DFT results

gaseous Si(NH2)(NMe2)3 (name: aminotris(dimethylamino)silane) was studied in binary-encounter-Bethe (BEB) theory on Hartree-Fock orbitals with an ωB97M-V threshold (remark: not checked against measurements), where its peak total electron-impact ionization cross section equals 28.4 Å² and its electron energy at the peak of the ionization cross section equals 76 eV.
The band of the torsion of SiH bonded to Si (mixed with the bend of H bonded to two Si; one mode per cell) at the reacting site after the step SiH2CH3* → SiH* + CH4(g) (at two bonded surface atoms (Si-SiH2CH3 and Si-H)) on otherwise hydrogen-terminated Si(110) surface (cell area 1.3 nm²) was studied in r²SCAN+rVV10 (remark: not checked against measurements; this method's intensities are noisy on Si and Ge, and weak ones by twofold or more; the product may have lower forms), where its infrared intensity (per cell, field normal to the surface) equals 0.9 km/mol.
Within LAK on r²SCAN geometries, an O atom (bonded to 2 Ga and 1 Zn; 3.70 Å from the defect) at interstitial H (charge -1; as a hydroxyl; nearest metals Ga at 2.2 Å, In at 2.5 Å, Zn at 2.6 Å, Ga at 2.7 Å and Ga at 2.8 Å) in amorphous InGaZnO4 quenched at 3 K/ps (remark: such values missed their lab check; a learned potential made the glass; it may ionize in a larger cell; metals trap two of the electrons, and in HSE06 such forms are almost never as stable as charge +1; includes a lasting rearrangement of the glass) is found to have a quadrupole coupling C_Q of ¹⁷O of 4.36 MHz.
Within r²SCAN with semicore states, an In atom (bonded to 6 O at 2.10 to 2.29 Å) in amorphous In-Ga-Zn oxide (In:Ga:Zn = 2:1:1) (defect-free, quenched sample 6) (remark: such values missed their lab check, which had only other elements; a learned potential made the glass) is found to have a quadrupole coupling C_Q of ¹¹⁵In of 151 MHz.
The reaction O-H* + Sb(OEt)3 → O-Sb(OEt)2* + EtOH (first ligand exchange) on hydroxylated (101) surface of α-cristobalite SiO2, 4.9 OH nm⁻², all single silanols (1.63 nm² surface cell) was studied in r²SCAN+rVV10 (remark: this method missed its lab check on barriers; a lower path may exist), where its activation barrier (from the adsorbed state) equals 0.57 eV, its transition-state energy (relative to the separated reactants) equals -0.75 eV, its reverse barrier (from the adsorbed products) equals 0.88 eV and its overall barrier (largest rise from any state to a later one, desorption included) equals 0.87 eV.
The reaction Si-N + HF → Si-F + H-N of one molecule with one Si-N bond in amorphous hydrogenated silicon carbonitride (a-SiCN:H) containing 39 at.% hydrogen (Si36N22C28H54 model) (at the bond with the lowest TS energy found) was studied in rev-vdW-DF2 on r²SCAN+rVV10 geometries (remark: barely checked against measurements; the glass is a bond-switching model; probably about 0.2 eV too low, to judge by coupled cluster on molecules; the molecule may have easier ways to react), where its activation barrier (from the molecule's lowest state beside the bond) equals 0.36 eV.
Within HISS, O vacancy near the amorphous Al2O3/amorphous InGa3Zn2O8 interface (d = 2.4 Å from interface 1 into a-InGa3Zn2O8, first shell 2 Ga / 2 Zn, EF = EV (a-InGa3Zn2O8), μ ref. O2 molecule) (remark: one site in one model; includes a wider rearrangement of the stack; not converged with the cell's size; not checked against measurements) is found to have a formation energy (charge +1) of 1.04 eV and a formation energy (charge 0) of 4.25 eV.
CH3N(CH3)CHCH(CH3)O* → CH3N(CH2)CHCH(CH3)O* + H* on the Si-terminated NiSi2(111) surface was studied in r²SCAN+rVV10//rev-vdW-DF2 (remark: not checked against measurements), where its reaction energy (each species adsorbed separately) equals -0.42 eV.